Within DFT-PBEsol, wurtzite ZnS (+2% biaxial strain in the (0001) plane) is found to have a lattice constant a of 3.856 Å, a unit cell dimension c of 6.131 Å, a density of 4.098 g cm⁻³, an average nearest-neighbor distance ⟨d_NN⟩ of 2.330 Å, a shortest S–neighbor distance in the first coordination shell of 2.330 Å and a longest center-to-vertex distance in the S coordination polyhedron of 2.345 Å. As measured, unstrained ZnS (wurtzite 2H, P63mc) has a density of 4.09 g/cm³ (X-ray density). As measured, unstrained ZnS (wurtzite, P63mc) has a = 3.823, c = 6.256 Å.